1. HfZrO4 in P21, Pt on Zr's site, an ordered alloy: G₀W₀@r²SCAN + r²SCAN relaxation energies (remark: spin-orbit coupling matters here, and is left out; less sure for a partly filled d or f shell; the host's gap may be too narrow; not converged with the cell's size; not checked against measurements) transition level above valence band (+1/0) 0.96 eV, transition level above valence band (0/-1) 2.82 eV, transition level above valence band (-1/-2) 2.97 eV, transition level above valence band (-2/-4) 4.11 eV
2. rhombohedral Bi3 Sb1 Te6 in R-3m, no. 166, C_{i}, atomically ordered alloy: r²SCAN+rVV10 with HSE06 band edges (remark: a lower state may be missing; spin-orbit coupling matters here, and is left out; a charge may not be stable; this method missed its lab check) transition level above valence band (+4/+1) 0.14 eV, transition level below conduction band (+4/+1) 0.55 eV
3. Ga1 N1, S_{N}–V_{Ga} pair, overall spin moment 3 μB when the defect charge is +1, 2 μB when it is 0, metastable arrangement when it is 0: DD-r²SCAN (remark: the spin is unsure) transition level above valence band (+1/0) 1.46 eV, transition level below conduction band (+1/0) 2.23 eV
4. cubic diamond (C), Cr_{C}, ground-state structure at each charge state q: HSE06 hybrid DFT transition level above valence band (0/-1) 4.11 eV, pressure coefficient of the transition level's height above the valence band (0/-1) 2 meV/GPa, pressure coefficient of the transition level's depth below the conduction band (0/-1) 4 meV/GPa
5. tetragonal Al1 In1 P2 in P-4m2, no. 115, Ba_{Al}: r²SCAN with HSE06 band edges + a polaron self-interaction correction (remark: may be too deep; this method missed its lab check) transition level above valence band (0/-1) 0.84 eV, transition level below conduction band (0/-1) 1.43 eV
6. monoclinic Ga1 In1 O4 Zn1 in P2/m, no. 10, Al_{Ga}–F_{i} pair, ordered-cation model, N↑ − N↓ equivalent to 2 μB at q = +1 and 1 μB at q = 0: HSE06 hybrid DFT (remark: the same atoms are lower as another defect) transition level above valence band (+1/0) 0.43 eV, transition level below conduction band (+1/0) 2.59 eV
7. OH2 substituting for S in freestanding monolayer 2H-MoS2: HSE06 hybrid DFT (remark: the same atoms are lower as another defect; such values missed their lab check) transition level above valence band (+2/+1) 0.41 eV, transition level below conduction band (+2/+1) 1.82 eV, transition level relative to the vacuum level (+2/+1) -5.97 eV, transition level above valence band (+1/0) 0.73 eV, transition level below conduction band (+1/0) 1.49 eV, transition level relative to the vacuum level (+1/0) -5.65 eV
8. monoclinic HfO2 in P21/c, Nb on Hf's site next to S on O's site, in its lowest form at each charge: HSE06 hybrid DFT (remark: its two charges lie on unlike sites or axes; not checked against measurements) transition level above valence band (+1/0) 3.64 eV, pressure coefficient of the transition level's height above the valence band (+1/0) 13 meV/GPa, pressure coefficient of the transition level's depth below the conduction band (+1/0) -13 meV/GPa
9. tetragonal PbTiO3 in P4mm, no. 99, vanadium at the Pb position: r²SCAN with HSE06 band edges (remark: less sure for a partly filled d or f shell; the host's gap is unsure; this method missed its lab check) transition level above valence band (+3/+1) 1.26 eV, transition level below conduction band (+3/+1) 1.79 eV, transition level above valence band (+1/0) 2.38 eV, transition level below conduction band (+1/0) 0.68 eV
10. (Co_MoV_Se) pair in suspended monolayer 2H-MoSe2: r²SCAN+rVV10 (remark: such values missed their lab check) transition level above valence band (-1/-2) 1.80 eV, transition level below conduction band (-1/-2) -0.23 eV, transition level relative to the vacuum level (-1/-2) -3.78 eV
11. wurtzite BeO in P63mc, Ag on Be's site: r²SCAN with HSE06 band edges (remark: less sure for a partly filled d or f shell; the carriers may be the host's own; a charge may not be stable; the host's gap may be too narrow; this method missed its lab check) transition level above valence band (+2/+1) 0.73 eV, transition level below conduction band (+2/+1) 8.83 eV
12. cubic Mg1 Se4 Zn3 in P-43m, no. 215, Ge_{Se}, atomically ordered alloy: r²SCAN with HSE06 band edges (remark: a charge may not be stable; the host's gap may be too narrow) transition level above valence band (-1/-2) 2.58 eV, transition level below conduction band (-1/-2) 0.06 eV
13. stibnite (Sb2S3), In_{Sb}, substitutional on Wyckoff letter c (multiplicity 4), sulfur coordination number 5, mean neighbour distance 2.70 Å: r²SCAN+rVV10 with HSE06 band edges transition level above valence band (0/-2) 1.46 eV, transition level below conduction band (0/-2) 0.37 eV
14. cubic Al3 Ga1 P4 in P-43m, no. 215, Ni_{Al}, atomically ordered alloy: HSE06 hybrid DFT (remark: less sure for a partly filled d or f shell; this method missed its lab check) transition level above valence band (0/-1) 0.60 eV, transition level below conduction band (0/-1) 1.71 eV
15. Si adsorbed on free-standing monolayer 1T-PtSe2: r²SCAN+rVV10 (remark: the same atoms are lower as another defect; such values missed their lab check) transition level above valence band (0/-1) 1.24 eV, transition level below conduction band (0/-1) 0.34 eV, transition level relative to the vacuum level (0/-1) -4.71 eV
16. tetragonal Al1 Ga1 Sb2 in P-4m2, no. 115, Sr_{Al}, atomically ordered alloy: r²SCAN+rVV10 with HSE06 band edges (remark: spin-orbit coupling matters here, and is left out; this method missed its lab check) transition level above valence band (0/-1) 0.11 eV, transition level below conduction band (0/-1) 0.99 eV
17. zinc-blende GaAs in F-43m, Zn on Ga's site next to a vacancy of As, net spin 0 μB at charge 0 and 1 μB at charge -1, in a metastable form at charge 0: HISS (remark: one charge is never the lowest (negative U); this method missed its lab check) transition level above valence band (0/-1) 1.33 eV, transition level below conduction band (0/-1) 0.38 eV
18. orthorhombic C1 N4 Si2 in Aea2, no. 41, Cd_{C}: G₀W₀@r²SCAN + r²SCAN relaxation energies (remark: the host's gap may be too narrow; not converged with the cell's size; not checked against measurements) transition level above valence band (+2/0) 1.70 eV
19. θ-Al2O3, N_{O}–N_{O} pair, ground-state structure at each charge state q: HSE06 hybrid DFT (remark: the pair may not be bound; its two charges lie on unlike sites or axes; not checked against measurements) transition level above valence band (0/-2) 3.96 eV, pressure coefficient of the transition level's height above the valence band (0/-2) 13 meV/GPa, pressure coefficient of the transition level's depth below the conduction band (0/-2) 33 meV/GPa
20. β-Ga2O3, Se_{O}, O site with Ga coordination number 4 and average bond distance 2.01 Å, supercell moment 0 μB for charge +6, 1 μB for charge +5: DD-r²SCAN (remark: it has rearranged away from the named sites; one charge is never the lowest (negative U); an unsure charge correction) transition level above valence band (+6/+5) 1.95 eV, transition level below conduction band (+6/+5) 3.59 eV
21. B-Nb2O5, Ni_{Nb}: HSE06 hybrid DFT (remark: less sure for a partly filled d or f shell; the host's gap is unsure; this method missed its lab check) transition level above valence band (+3/+1) 1.11 eV, transition level below conduction band (+3/+1) 2.97 eV, transition level above valence band (+1/-2) 1.56 eV, transition level below conduction band (+1/-2) 2.52 eV, transition level above valence band (-2/-3) 1.61 eV, transition level below conduction band (-2/-3) 2.47 eV
22. Aurivillius-phase SrBi2Ta2O9 in Cmc21, no. 36, Cr_{i}: r²SCAN with HSE06 band edges (remark: a lower state may be missing; less sure for a partly filled d or f shell; the host's gap is unsure) transition level above valence band (+5/+4) 1.84 eV, transition level below conduction band (+5/+4) 1.92 eV, transition level above valence band (+2/+1) 3.15 eV, transition level below conduction band (+2/+1) 0.61 eV
23. cubic BAs in F-43m, no. 216, Be_{B}–V_{B} pair, ground-state structure at each charge state q: DD-r²SCAN (remark: the spin is unsure; the pair may not be bound; not checked against measurements) transition level above valence band (-1/-2) 1.08 eV, pressure coefficient of the transition level's height above the valence band (-1/-2) -2 meV/GPa, pressure coefficient of the transition level's depth below the conduction band (-1/-2) -4 meV/GPa
24. rhombohedral Bi2Se3, C_{i}: r²SCAN+rVV10 with HSE06 band edges (remark: a lower state may be missing; spin-orbit coupling matters here, and is left out; a charge may not be stable; this method missed its lab check) transition level above valence band (+1/0) 0.53 eV, transition level below conduction band (+1/0) 0.28 eV
25. rhombohedral LaAlO3 in R-3c, no. 167, Sc_{Al}, net magnetization 1 μB (q = +1), 0 μB (q = 0): HSE06 hybrid DFT transition level above valence band (+1/0) 0.12 eV, transition level below conduction band (+1/0) 5.34 eV
26. (Fe_MoV_Te) pair in suspended monolayer 2H-MoTe2: r²SCAN+rVV10 + SOC (remark: such values missed their lab check) transition level above valence band (-1/-2) 1.39 eV, transition level below conduction band (-1/-2) -0.35 eV, transition level relative to the vacuum level (-1/-2) -3.56 eV
27. cassiterite (SnO2), Hg_{Sn}, net magnetization 1 μB (q = +1), 2 μB (q = 0): r2SCAN meta-GGA (remark: one charge would lose its carrier to a band; this method missed its lab check) transition level above valence band (+1/0) -0.01 eV, transition level below conduction band (+1/0) 1.79 eV
28. zinc-blende ZnS in F-43m, Sb on Zn's site: r²SCAN with HSE06 band edges (remark: the host's gap may be too narrow) transition level above valence band (+2/+1) 0.54 eV, transition level below conduction band (+2/+1) 2.83 eV, transition level above valence band (+1/0) 2.20 eV, transition level below conduction band (+1/0) 1.18 eV, transition level above valence band (0/-1) 2.97 eV, transition level below conduction band (0/-1) 0.40 eV
29. cubic Y2O3 in Ia-3, F on O's site next to Zr on Y's site, in its lowest form at each charge: HSE06 hybrid DFT (remark: not checked against measurements) transition level above valence band (+1/0) 4.74 eV, pressure coefficient of the transition level's height above the valence band (+1/0) 19 meV/GPa, pressure coefficient of the transition level's depth below the conduction band (+1/0) 10 meV/GPa
30. β-Si3N4, B_{Si}–C_{Si} pair, net magnetization 0 μB (q = -1), 1 μB (q = -2): r2SCAN meta-GGA (remark: the pair isn't bound at some charges; this method missed its lab check) transition level above valence band (-1/-2) 3.65 eV, transition level below conduction band (-1/-2) 1.34 eV
31. ferroelectric LiTaO3 in R3c, Pt on Ta's site: r²SCAN with HSE06 band edges (remark: spin-orbit coupling matters here, and is left out; less sure for a partly filled d or f shell; the host's gap is unsure) transition level above valence band (0/-1) 1.81 eV, transition level below conduction band (0/-1) 3.63 eV, transition level above valence band (-1/-2) 4.20 eV, transition level below conduction band (-1/-2) 1.24 eV, transition level above valence band (-2/-3) 4.52 eV, transition level below conduction band (-2/-3) 0.92 eV
32. α-quartz SiO2, Al_{Si}–As_{Si} pair, ground-state structure at each charge state q: HSEsol (remark: its two charges lie on unlike sites or axes; not checked against measurements) transition level above valence band (+1/0) 0.40 eV, pressure coefficient of the transition level's height above the valence band (+1/0) 18 meV/GPa, pressure coefficient of the transition level's depth below the conduction band (+1/0) 86 meV/GPa